1. the gas-phase reaction Co(iPr-fmd)2 → Co(iPr-fmd) + iPr-fmd, iPr-fmd: N,N'-diisopropylformamidinato: a collision-limit estimate on PBE0-D3(BJ) (remark: not checked against measurements) upper-limit estimate of log10(k_∞ / s⁻¹) at T = 200 °C -23.5, upper-limit estimate of log10(k_∞ / s⁻¹) at T = 300 °C -15.7, upper-limit estimate of log10(k_∞ / s⁻¹) at T = 400 °C -10.3
2. gas-phase reaction Cu(hfac)2(PH3) → Cu(hfac)2 + PH3, hfac: hexafluoroacetylacetonato: a collision-limit estimate on ωB97M-V//PBE0-D3(BJ) (remark: not checked against measurements) upper-limit estimate of log10(k_∞ / s⁻¹) at T = 200 °C 12.9
3. gas-phase reaction BiH2(NEtMe) → BiH2 + NEtMe: a collision-limit estimate on CCSD(T)//PBE0-D3(BJ) (remark: not checked against measurements) upper-limit estimate of log10(k_∞ / s⁻¹) at T = 200 °C 0.1, upper-limit estimate of log10(k_∞ / s⁻¹) at T = 300 °C 3.3, upper-limit estimate of log10(k_∞ / s⁻¹) at T = 400 °C 5.5
4. gas-phase reaction [Ga(NEt2)3]2 → 2 Ga(NEt2)3: a collision-limit estimate on r²SCAN-D4//PBE0-D3(BJ) (remark: not checked against measurements) upper-limit estimate of log10(k_∞ / s⁻¹) at T = 200 °C 7.4, upper-limit estimate of log10(k_∞ / s⁻¹) at T = 300 °C 9.9, upper-limit estimate of log10(k_∞ / s⁻¹) at T = 400 °C 11.6
5. the gas-phase reaction SnBr → Sn + Br: a collision-limit estimate on r²SCAN-D4//PBE0-D3(BJ) (remark: not checked against measurements; spin-orbit coupling is treated only roughly) upper-limit estimate of log10(k_∞ / s⁻¹) at T = 200 °C -21.7, upper-limit estimate of log10(k_∞ / s⁻¹) at T = 300 °C -15.5, upper-limit estimate of log10(k_∞ / s⁻¹) at T = 400 °C -11.1
6. gas-phase reaction TiBr2 → TiBr + Br: a collision-limit estimate on ωB97M(2)//PBE0-D3(BJ) (remark: not checked against measurements) upper-limit estimate of log10(k_∞ / s⁻¹) at T = 200 °C -31.5, upper-limit estimate of log10(k_∞ / s⁻¹) at T = 300 °C -23.1, upper-limit estimate of log10(k_∞ / s⁻¹) at T = 400 °C -17.3
7. gas-phase reaction Al(CF3)3 → Al(CF3)2 + CF3: a collision-limit estimate on PBE0-D3(BJ) (remark: not checked against measurements) upper-limit estimate of log10(k_∞ / s⁻¹) at T = 200 °C -12.3, upper-limit estimate of log10(k_∞ / s⁻¹) at T = 300 °C -6.7, upper-limit estimate of log10(k_∞ / s⁻¹) at T = 400 °C -2.8
8. gas-phase reaction SbMe2(NEtMe) → SbMe2 + NEtMe: a collision-limit estimate on ωB97M-V//PBE0-D3(BJ) (remark: not checked against measurements) upper-limit estimate of log10(k_∞ / s⁻¹) at T = 200 °C -4.3, upper-limit estimate of log10(k_∞ / s⁻¹) at T = 300 °C -0.1, upper-limit estimate of log10(k_∞ / s⁻¹) at T = 400 °C 2.8